At the HISS level, one C atom replacing O in the vicinity of the bixbyite-type In$_2$O$_3$(001)/amorphous Al$_2$O$_3$ interface (0.4 Å into the amorphous Al2O3 from interface 1) (remark: one site in one model; a metastable level in HSE06; the same calculation in HSE06 missed its lab check) shows a (-1/-2) charge-transition level measured from the valence-band top of bixbyite In$_2$O$_3$ of 3.09 eV.